Calculated properties

LiAlSi (110) [F-43m] deposited on MgTe2 (110) [Pa-3] was studied in r2SCAN+rVV10, where its work per unit area to separate the interface into two free surfaces equals 1.02 J/m², its shortest interatomic distance across the interface equals 2.62 Å and its interface dipole (ID) equals -0.169 eV. Within r2SCAN+rVV10, PbS (100) [Fm-3m] deposited on MgS (100) [Fm-3m] is found to have a work per unit area to separate the interface into two free surfaces of 0.401 J/m², a shortest interatomic distance across the interface of 2.74 Å and an interface dipole (ID) of -0.242 eV.